{"compound": "PdS2 (palladium disulfide)", "space_group": "R-3m, #166", "method": "r²SCAN+rVV10, without spin-orbit coupling, at 300 K", "electron effective mass for density of states calculations [m₀]": 1.91, "hole DOS mass [m₀]": 4.02}
{"compound": "Na2GeS3", "space_group": "Aea2", "method": "DFT-r2SCAN", "electron effective mass for density of states calculations [m₀]": 0.66, "hole DOS mass [m₀]": 1.26, "smallest vertical gap to the next band up among states near the conduction band edge [eV]": 0.26, "lightest principal electron mass [m₀]": 0.66, "electron effective mass in the heaviest direction [m₀]": 0.89, "magnitude of the exchange splitting of the conduction band edge [eV]": 0.00}
{"compound": "GeSiAs2", "space_group": "P2/m", "method": "r²SCAN, without spin-orbit coupling, at 300 K", "electron effective mass for density of states calculations [m₀]": 0.76, "hole DOS mass [m₀]": 0.51}
{"compound": "AgBrF3HSr3", "space_group": "Imm2, #44", "method": "r²SCAN, without spin-orbit coupling, at 300 K", "electron effective mass for density of states calculations [m₀]": 2.67, "hole DOS mass [m₀]": 1.71}
{"compound": "Br2Ca2O", "space_group": "P2_1/c, #14", "method": "DFT-r2SCAN", "electron effective mass for density of states calculations [m₀]": 0.37, "hole DOS mass [m₀]": 8.75, "smallest vertical gap to the next band up among states near the conduction band edge [eV]": 0.68, "lightest principal electron mass [m₀]": 0.34, "electron effective mass in the heaviest direction [m₀]": 0.41, "magnitude of the exchange splitting of the conduction band edge [eV]": 0.00}
{"compound": "SnP2O7 (tin(IV) pyrophosphate)", "space_group": "P2_1/c, #14", "method": "a calculation of effective masses (r²SCAN on HSE06's structure, without spin-orbit coupling)", "electron effective mass for density of states calculations [m₀]": 0.64, "hole DOS mass [m₀]": 7.45, "average effective mass of holes [m₀]": 5.94, "smallest vertical gap to the next band up among states near the conduction band edge [eV]": 0.29, "lightest principal electron mass [m₀]": 0.62, "electron effective mass in the heaviest direction [m₀]": 0.70}
{"compound": "RaBr2", "space_group": "Fm-3m", "method": "DFT-r2SCAN", "electron effective mass for density of states calculations [m₀]": 0.33, "hole DOS mass [m₀]": 4.70, "smallest vertical gap to the next band up among states near the conduction band edge [eV]": 1.15, "lightest principal electron mass [m₀]": 0.33, "electron effective mass in the heaviest direction [m₀]": 0.33, "magnitude of the exchange splitting of the conduction band edge [eV]": 0.00}
{"compound": "AgGeTe3Tm", "space_group": "P3m1, #156", "method": "r²SCAN+rVV10, without spin-orbit coupling, at 300 K", "electron effective mass for density of states calculations [m₀]": 1.37, "hole DOS mass [m₀]": 1.54}
{"compound": "S3ScSn", "space_group": "R-3, #148", "method": "r²SCAN+rVV10, without spin-orbit coupling, at 300 K", "electron effective mass for density of states calculations [m₀]": 3.24, "hole DOS mass [m₀]": 3.74}
{"compound": "MgSeO4 (magnesium selenate)", "space_group": "Cmcm, #63", "method": "a calculation of effective masses (r²SCAN on HSE06's structure, without spin-orbit coupling)", "electron effective mass for density of states calculations [m₀]": 0.52, "hole DOS mass [m₀]": 3.19, "average effective mass of holes [m₀]": 2.51, "smallest vertical gap to the next band up among states near the conduction band edge [eV]": 1.33, "lightest principal electron mass [m₀]": 0.40, "electron effective mass in the heaviest direction [m₀]": 0.63}
{"compound": "InF3 (indium fluoride)", "space_group": "R-3c, #167", "method": "DFT-r2SCAN", "electron effective mass for density of states calculations [m₀]": 0.50, "hole DOS mass [m₀]": 11.00, "lightest principal electron mass [m₀]": 0.47, "electron effective mass in the heaviest direction [m₀]": 0.53, "magnitude of the exchange splitting of the conduction band edge [eV]": 0.00, "smallest energy separation to the next band among states near the valence band maximum [eV]": 0.00}
{"compound": "As4Br4Cd5Hg3", "space_group": "P2/m, #10", "method": "r²SCAN+rVV10", "electron effective mass for density of states calculations [m₀]": 0.20, "hole DOS mass [m₀]": 0.87, "smallest vertical gap to the next band up among states near the conduction band edge [eV]": 0.59, "lightest principal electron mass [m₀]": 0.12, "electron effective mass in the heaviest direction [m₀]": 0.32, "magnitude of the exchange splitting of the conduction band edge [eV]": 0.00}